Computed values

We ran PBEsol on MgGa2Se2S2 in C2 and found that its mean atomic volume is 23.1 Å3/atom.